Calculated properties

formula, symmetry, system, functional, remark, result
TaPI, P-6m2, P-6m2 order with 5% unlike pairs, r2SCAN+D3(BJ), -, "near-Fermi-level density of states (DOS, window half-width ≈ 0.4 eV) 0.512 states/eV per atom; energy difference ΔE with respect to the P6̄m2 arrangement having 30% dissimilar-atom pairs -67.97 meV per atom"
tantalum tungsten molybdenum sulfide (TaW₂MoS₈), "P6̄m2, No. 187", "+1% biaxial strain in the (0001) plane, other dimensions held", PBE+D3(BJ), -, "near-Fermi-level density of states (DOS, window half-width ≈ 0.4 eV) 0.174 states/eV per atom; E(ε) − E(0) 2.833 meV per atom; average of the two in-plane principal stresses (tension taken as positive) 2.790 GPa"
HfMgZn4, Pmma, -, vdW-DF-cx, -, "near-Fermi-level density of states (DOS, window half-width ≈ 0.4 eV) 0.492 states/eV per atom"
Ga3 N2 P1, "P6₃mc, No. 186", at 6 GPa, DFT (PBEsol), -, "near-Fermi-level density of states (DOS, window half-width ≈ 0.4 eV) 0.067 states/eV per atom"
iron copper iridium selenide (FeCuIr₄Se₈), "F4̄3m, No. 216", "+1% uniaxial strain along [001], other dimensions held", DFT (PBE), not the ground state, "near-Fermi-level density of states (DOS, window half-width ≈ 0.4 eV) 0.493 states/eV per atom; spin polarisation in the vicinity of the Fermi level -16.35 %; max. atomic spin moment ms 3.037 μ_B; E(ε) − E(0) 0.867 meV per atom; uniaxial normal stress (compression negative) 1.364 GPa"
RuCo2NiSi8, P2/m, -1.2% biaxial strain in the (100) plane, r2SCAN meta-GGA, -, "near-Fermi-level density of states (DOS, window half-width ≈ 0.4 eV) 0.324 states/eV per atom"
tin molybdenum selenide (SnMoSe₄), "P3̄m1, No. 164", -, r2SCAN+rVV10, -, "near-Fermi-level density of states (DOS, window half-width ≈ 0.4 eV) 0.235 states/eV per atom"
C1 Ge5 Si6, "P3m1, No. 156", "+1.6% biaxial strain in the (0001) plane, other dimensions held", DFT (PBE), -, "near-Fermi-level density of states (DOS, window half-width ≈ 0.4 eV) 0.080 states/eV per atom; average of the two in-plane principal stresses (tension taken as positive) 2.953 GPa"
hafnium niobium titanium silicide (HfNb₅Ti₄Si₆), "Amm2, No. 38", -, DFT (PBEsol), -, "near-Fermi-level density of states (DOS, window half-width ≈ 0.4 eV) 0.737 states/eV per atom"
MnP-type iridium monosilicide, "Pnma, No. 62", -, r2SCAN meta-GGA, -, "near-Fermi-level density of states (DOS, window half-width ≈ 0.4 eV) 0.361 states/eV per atom"
C4 N4 Nb7 Ta1, "C2, No. 5", +2.4% biaxial strain in the (001) plane, r2SCAN meta-GGA, -, "near-Fermi-level density of states (DOS, window half-width ≈ 0.4 eV) 0.532 states/eV per atom; E(ε) − E(0) 20.03 meV per atom; average of the two in-plane principal stresses (tension taken as positive) 11.60 GPa"
Pb3P2As4I4, P3m1, -, DFT (PBE), "doubtful: the average over energy may be far from the value at the Fermi level itself, and can even change the other way", "near-Fermi-level density of states (DOS, window half-width ≈ 0.4 eV) 0.610 states/eV per atom"
C1 N1 Zr2, "P3m1, No. 156", -, RPBE, -, "near-Fermi-level density of states (DOS, window half-width ≈ 0.4 eV) 0.252 states/eV per atom"
Al2 Ga4 N3 P3, "Cm, No. 8", "-4.5% biaxial strain in the (100) plane, other dimensions held", DFT (PBEsol), -, "near-Fermi-level density of states (DOS, window half-width ≈ 0.4 eV) 0.034 states/eV per atom; E(ε) − E(0) 56.42 meV per atom; average of the two in-plane principal stresses (tension taken as positive) -14.36 GPa"
Nb-Ru-Co compound NbRuCo₂, "Pmm2, No. 25", -, DFT (PBE), -, "near-Fermi-level density of states (DOS, window half-width ≈ 0.4 eV) 1.053 states/eV per atom"
niobium copper silicide (Nb₅Cu₄Si₄), "I4/m, No. 87", +1% biaxial strain in the (001) plane, r2SCAN meta-GGA, -, "near-Fermi-level density of states (DOS, window half-width ≈ 0.4 eV) 0.326 states/eV per atom"
La1 Li1 Nb3 O9 Sr1, "P3m1, No. 156", on the lattice of LiSrLaTi3O9, DFT (PBEsol), -, "near-Fermi-level density of states (DOS, window half-width ≈ 0.4 eV) 0.223 states/eV per atom"
Ge1 Si3 Ti2, "C222, No. 21", -, DFT-LDA, -, "near-Fermi-level density of states (DOS, window half-width ≈ 0.4 eV) 0.367 states/eV per atom"
cubic spinel CuRh₂O₄, -, at 6 GPa, PW91+U, "doubtful: the average over energy may be far from the value at the Fermi level itself, and can even change the other way", "near-Fermi-level density of states (DOS, window half-width ≈ 0.4 eV) 0.630 states/eV per atom; spin polarisation in the vicinity of the Fermi level -29.63 %"
Te (tellurium), "Cmmm, No. 65", -, PBE+D3(BJ), -, "near-Fermi-level density of states (DOS, window half-width ≈ 0.4 eV) 0.556 states/eV per atom; energy per atom referenced to the P3221 structure 18.83 meV per atom"
barium manganese cadmium oxide (Ba₂MnCdO₄), "P4/mmm, No. 123", +2.4% biaxial strain in the (001) plane, DFT (PBEsol), -, "near-Fermi-level density of states (DOS, window half-width ≈ 0.4 eV) 0.160 states/eV per atom; max. atomic spin moment ms 2.374 μ_B; average of the two in-plane principal stresses (tension taken as positive) 4.125 GPa"
aluminum sulfide (Al₃S₄), "Fd3̄m, No. 227", -, LAK, -, "near-Fermi-level density of states (DOS, window half-width ≈ 0.4 eV) 0.225 states/eV per atom"
Ba2MnHgS4, P4/mmm, no spin, DFT-LDA, -, "near-Fermi-level density of states (DOS, window half-width ≈ 0.4 eV) 0.721 states/eV per atom"
W2F5, C2/c, -, DFT-LDA, -, "near-Fermi-level density of states (DOS, window half-width ≈ 0.4 eV) 0.663 states/eV per atom"